Calculated properties

## Pb₂Rh (I4/mmm)
isotropic Eliashberg theory in PBEsol results
superconducting transition temperature from isotropic Eliashberg theory: 7.1 K
experimental value: Pb2Rh (C16, I4/mcm): superconducting temperature = 2.66 K